Calculations on Fe_3 cluster on α-cristobalite SiO$_2$(101) with 4.9 single silanols per nm² (lowest form found, unreacted with the surface) with rev-vdW-DF2 (remark: the same calculation in r2SCAN+rVV10 missed its lab check; rests on an intact structure that is metastable against reacting with the surface) yield an energy per atom to break the cluster up completely into isolated adatoms on the surface of 1.43 eV, an E$_{form}$ per atom (vs. bulk metal) of 2.95 eV and a binding energy per atom relative to free atoms (positive = bound) of 2.08 eV.
Calculations on V$_\text{Si}$-As$_\text{Si}$ in 4H-silicon carbide [P6$_3$mc] (on the hexagonal site of Si and the quasi-cubic site of Si, net spin 1 μB at charge -2 and 0 μB at charge -3, in a metastable form at charge -2) with r²SCAN yield a total mass-weighted distortion ΔQ (-2/-3) of 0.67 amu^½ Å and a largest atomic displacement between the -2 and -3 charge states of 0.06 Å.
With r²SCAN, we obtain for I hopping between interstitial positions in nickel monosilicide (NiSi) [Pnma] (at rest I takes a site of Si and pushes that atom out, at the highest saddle for diffusion along [010], I next to 5 Ni and 4 Si, host Ni/Si displaced off the lattice sites) a lowest of the three local vibrational mode energies of I (host atoms fixed) of 14 meV, an intermediate ħω of the three localized I modes in a rigid host lattice of 20 meV and a highest I vibrational frequency ħω in the rigid-lattice approximation of 23 meV.
With DD-r2SCAN, we obtain for Ba on Hf's site next to Ta on Hf's site in monoclinic HfO2 [P21/c] (net spin 1 μB at charge 0 and 0 μB at charge -1, in a metastable form at charge -1) (remark: one charge is never the lowest (negative U); the host also self-traps holes; such values missed their lab check) an emission linewidth at 0 K for hole capture by the -1 charge state of 0.44 eV.
With r²SCAN, we obtain for an In atom (bonded to 6 O; to 5 O without the defect; 3.76 Å from the defect) at an O vacancy (charge 0; the missing O was bonded to 4 In; nearest metals In at 1.4 Å, In at 2.1 Å, In at 2.2 Å, In at 2.5 Å and In at 3.8 Å) in In-Ga-Zn oxide (amorphous, 10:1:1 metal atomic ratio) (remark: not checked against measurements; a learned potential made the glass; it may ionize in a larger cell; with the core hole its sign may differ) an initial-state In 1s core-level binding energy shift relative to the In average in the defect-free film of 0.27 eV and an In 1s BE shift (initial state only, same atom, defective minus pristine) of -0.09 eV.
Calculations on the reaction C3H8(g) → CH(CH3)2* + H* (dissociative adsorption; CH(CH3)2 goes to the Al adatom and H to the N rest atom) at an adatom and the nearest rest atom (bare Al and bare N) on clean AlN(000-1)-2×2 with Al adatoms (1.00 nm² cell) with transition-state theory on rev-vdW-DF2//r2SCAN+rVV10 (remark: r2SCAN+rVV10 missed its lab check on barriers) yield a log10 of the rate in s⁻¹ per unoccupied site for gas-phase reactant at 1 Torr crossing the barrier at 1100 °C of 0.1, a log10 of the rate in s⁻¹ per unoccupied site for gas-phase reactant at 1 Torr crossing the barrier at 1350 °C of 0.5, a log10 of the rate in s⁻¹ per unoccupied site for gas-phase reactant at 1 Torr crossing the barrier at 1600 °C of 0.8, a log10 k (s⁻¹) for barrier crossing from the adsorbed state, 1100 °C of 9.4, a log10 k (s⁻¹) for barrier crossing from the adsorbed state, 1350 °C of 9.9 and a log10 k (s⁻¹) for barrier crossing from the adsorbed state, 1600 °C of 10.3.
With RPBE ΔSCF on r2SCAN+rVV10 geometries, we obtain for a C atom (in a molecule with no bond to the surface; bonded to H, 2 C and Hf; one of 5 alike) of intact adsorbed HfCp(NMe2)3 on Ru(0001), with a full layer of H in fcc hollows (coverage 0.99 per nm²) (remark: its lab check passed, but had no case like this; at best metastable, as a reacted form is lower; the hole is probably overscreened in this small cell; a charge-transfer final state, so the main line may lie higher) a C 1s BE (vs. E$_F$, one-point calibration to experiment) of 284.62 eV.
With HSE, we obtain for Ge$_\text{Si}$-Au$_\text{Si}$ in silicon-I (charge 0, spin 3/2, about C3v symmetry, nucleus: Si with 4 Si at 2.35 to 2.36 Å, 5.91 Å from the atom with the most spin, mean of 3 alike) (remark: the ground state is unsure; the isotropic part lacks core polarization) a ²⁹Si principal hyperfine coupling constant (smallest in magnitude) of -5.77 MHz, a ²⁹Si principal hyperfine coupling constant (intermediate in magnitude) of -5.94 MHz and a ²⁹Si principal hyperfine coupling constant of largest magnitude of -10.5 MHz.
With HSE06 on r2SCAN geometries, we obtain for an Ru atom inserted into amorphous SnO$_2$ (charge +4, mean over cells) (remark: not checked against measurements; a learned potential made the glass; charge or spin leaves the guest in some cells; an electronic state is unsure; a saddle is unconfirmed; a lower path may be missing) a migration barrier over 10 Å from the lowest-energy site of 8.23 eV.
Calculations on Ruddlesden-Popper Sr$_4$Ti$_3$O$_{10}$ with 1 La and 1 Na substituting for Sr per 2 formula units (lowest arrangement found, stress-free, space group P1, the ideal Ruddlesden-Popper cell's axes a ≤ b, single domain at 0 K and fixed strain) with r2SCAN+rVV10 with PBEsol's Born charges and ε∞ (remark: this method missed its lab check; the Ruddlesden-Popper cell can't hold tilts that may lower it; the cell is polar, so this may be a frozen ferroelectric's response; its force constants are noisier than usual) yield a smallest principal component of the static permittivity tensor of 25.9, an intermediate principal component of the diagonalized static dielectric tensor of 128 and a max. principal static k-value of 169.
Calculations on the band of the symmetric N-C stretch of CH3 bonded to N (one mode per cell) at the reacting site before the step SiMe3* → SiMe2* + Me* (earlier: SiMe3(NMe2) dissociates at its bond to NMe2) on pristine Ir(111) (1.0 nm² cell) with GGA-PBEsol yield an average length of the bonds undergoing the stretching vibration of 1.464 Å.
Calculations on a C atom (bonded to 3 F and C; C-F 1.33 to 1.35 Å, C-C 1.55 Å) of intact adsorbed hexafluoroacetylacetone (enol) on bare (010) β-Ga$_2$O$_3$ (coverage 0.73 per nm²) with HSE06 ΔSCF on r2SCAN+rVV10 geometries (remark: its lab check passed, but had no case like this; the surface is metastable, as it has a lower form; at best metastable, as a reacted form is lower; a bond of the surface opens) yield a BE(C 1s) relative to E$_{vac}$ of the surface prior to adsorption (single-line experimental calibration) of 298.04 eV.